Simulation summary

We ran HSE06 on the V_B–O_N pair in cubic boron nitride (charge -1, spin 1/2, about Cs symmetry) and found that its net spin on all the B atoms is -0.02 electrons, its net spin on all the N atoms is 1.02 electrons and its net spin on all the O atoms is 0.00 electrons.